compound	space group	system	functional	result
Z-phase TaCrN	-	+1% biaxial strain in the (100) plane, other dimensions held	GGA-PBEsol	density of states N(E) averaged over approximately EF ± 0.2 eV 0.347 states/eV per atom; E_strain 4.828 meV atom⁻¹; ⟨σ∥⟩ (tension positive) 6.923 GPa
Mo3Rh2Pt	No. 187	-	PBEsol+SOC	density of states N(E) averaged over approximately EF ± 0.2 eV 0.864 states/eV per atom